Calculated properties

Crystal  System  Method  Remark  Result
CHNH$_2$* → NH$_2$* + CH* on Ru(0001)  -  r2SCAN+rVV10//rev-vdW-DF2  the same calculation in rev-vdW-DF2 missed its lab check  energy barrier for the surface reaction from the adsorbed initial state 0.88 eV
dissociation of Ir(CH$_3$CH(CH$_2$)CH$_3$)(CO)$_3$* into Ir(CO)$_3$* and CH$_3$CH(CH$_2$)CH$_3$* on Al/Ir-terminated IrAl(110)  -  optB88-vdW//rev-vdW-DF2  the same calculation in rev-vdW-DF2 missed its lab check; a lower path, on which other bonds change too, may exist  energy barrier for the surface reaction from the adsorbed initial state 1.44 eV
the reaction CH3C(CH3)NC(CH3)N* → CH3C(CH3)N* + CH3CN* on Co/Si-terminated CoSi(100)  -  rev-vdW-DF2  this method missed its lab check  energy barrier for the surface reaction from the adsorbed initial state 0.59 eV
elementary step C$_2$H$_6$_ad → 2 CH$_3$_ad on Si-terminated CoSi$_2$(111)  -  rev-vdW-DF2  this method missed its lab check; only an estimate, as no saddle converged  energy barrier for the surface reaction from the adsorbed initial state 2.34 eV; transition-state level on the energy profile, with the gas-phase reactant as zero 2.14 eV
BCl$_2$* → BCl* + Cl* on Cu(111)  -  rev-vdW-DF2  this method missed its lab check  energy barrier for the surface reaction from the adsorbed initial state 0.23 eV
the reaction NH2* → NH* + H* on Al-terminated θ-CuAl2(001)  -  rev-vdW-DF2  this method missed its lab check  energy barrier for the surface reaction from the adsorbed initial state 1.21 eV
reaction Ti(CH3CH(CH3)O)(NH3)* → Ti(CH3CH(CH3)O)* + NH3* on N/Ti-terminated TiN(100)  -  RPBE//rev-vdW-DF2  -  energy barrier for the surface reaction from the adsorbed initial state 0.72 eV
surface reaction BH$_2$OC(CH$_3$)(CHC(CH$_3$)(O))_ads → acac_ads + BH$_2$_ads on Mo(321)  acac: acetylacetonate  r2SCAN+rVV10//rev-vdW-DF2  the same calculation in rev-vdW-DF2 missed its lab check  energy barrier for the surface reaction from the adsorbed initial state 0.47 eV; transition-state level on the energy profile, with the gas-phase reactant as zero -3.57 eV
scission of CH$_2$NC* into CHNC* and H* on the (011) face of IrSi terminated by Si (axes b < a < c)  -  RPBE//rev-vdW-DF2  -  energy barrier for the surface reaction from the adsorbed initial state 1.16 eV
loss of one H atom from adsorbed C$_2$H$_5$ to the surface, forming CH$_3$CH* and H*, on Si-terminated TiSi$_2$ (C54) (111)  -  optB88-vdW//rev-vdW-DF2  the same calculation in rev-vdW-DF2 missed its lab check  energy barrier for the surface reaction from the adsorbed initial state 0.91 eV
reaction W(cyclo[CCHCHCHCHCH])(C6H6)* → W(C6H6)* + cyclo[CCHCHCHCHCH]* on Si-terminated tetragonal WSi2(112)  -  r2SCAN+rVV10//rev-vdW-DF2  the same calculation in rev-vdW-DF2 missed its lab check  energy barrier for the surface reaction from the adsorbed initial state 0.18 eV
CH$_3$CH$_2$C* → CH$_3$CHC* + H* on Ir(111)  -  optB88-vdW//rev-vdW-DF2  the same calculation in rev-vdW-DF2 missed its lab check  energy barrier for the surface reaction from the adsorbed initial state 0.89 eV
cyclo[CCHCHCHCH](ads) → cyclo[CCCHCHCH](ads) + H(ads) over Si-terminated NbSi$_2$ (10-12)  -  RPBE//rev-vdW-DF2  the surface itself rearranges  energy barrier for the surface reaction from the adsorbed initial state 1.09 eV
reaction cyclo[C(CH2CH3)CH2CH2CHCH]* → EtCpH* + H* on Rh(211)  EtCpH: 1-ethylcyclopentadiene  r2SCAN+rVV10//rev-vdW-DF2  the same calculation in rev-vdW-DF2 missed its lab check; the slab's lower magnetic state isn't used  energy barrier for the surface reaction from the adsorbed initial state 0.18 eV
surface reaction Ta(NH$_2$)Br$_2$(a) → Ta(NH)Br$_2$(a) + H(a) on the N termination of ε-TaN(10-11)  -  r2SCAN+rVV10//rev-vdW-DF2  the same calculation in rev-vdW-DF2 missed its lab check  energy barrier for the surface reaction from the adsorbed initial state 0.94 eV
reaction CH* → C* + H* on Mo/Si-terminated tetragonal MoSi2(110)  -  optB88-vdW//rev-vdW-DF2  the same calculation in rev-vdW-DF2 missed its lab check  energy barrier for the surface reaction from the adsorbed initial state 1.67 eV